compound & symmetry & system & method & remark & result \\
\hline
GdScO3 & Pnma & (121) surface & DFT-r2SCAN & with the H2O split & H$_2$O adsorption energy at a metal or metalloid cation site -2.01 eV; relative energy of adsorption ΔE$_{ad}$(H$_2$O) − ΔE$_{ad}$(NH$_3$) at a surface metal or metalloid ion -0.74 eV \\
Ti$_8$ON$_3$ & C2/m & Cu interstitial & DFT-r2SCAN & - & effective volume of one added copper atom 11.7 Å³; Δμ$_{tot}$ of the cell upon incorporation of a single Cu atom 0.00 Bohr magnetons \\
ordered Ga$_{0.25}$Al$_{0.75}$N & Pm & - & r2SCAN+rVV10 & - & calculated density 4.05 g/cc; decomposition energy (negative if stable) 5 meV per atom; cohesive energy (E$_{coh}$) 5.61 eV atom⁻¹ \\
Ca-Bi compound Ca$_{11}$Bi$_{10}$ & I4/mmm & - & r2SCAN+rVV10 & - & degree of elongation of the equilibrium particle shape 1; equilibrium crystal shape (ECS) flatness 1.053; fraction of the Wulff shape covered by the predominant {hkl} family 26 %; Wulff-averaged surface energy 0.68 J/m²; 5 nm particle formation energy -0.815 eV atom⁻¹; Wulff shape sphericity Ψ 0.97 \\
Fe-Co compound Fe$_4$Co$_5$ & I4/mmm & (310)-oriented surface & DFT-r2SCAN & - & surface energy 2.88 J/m² \\
Ti3P-type Ta$_3$Si (210) & - & - & r2SCAN+rVV10 & - & WF 3.92 eV \\
copper chromium selenide Cu$_2$CrSe$_4$ & P$\bar{4}$2m & - & DD-r2SCANH with spin-orbit coupling & - & bandgap difference (lowest direct − fundamental, DD-r2SCANH) 0.11 eV \\
La2Rh3Ge & R-3m & (10-14) surface & DFT-r2SCAN & perhaps lowered by a distortion & surface energy 1.13 J/m² \\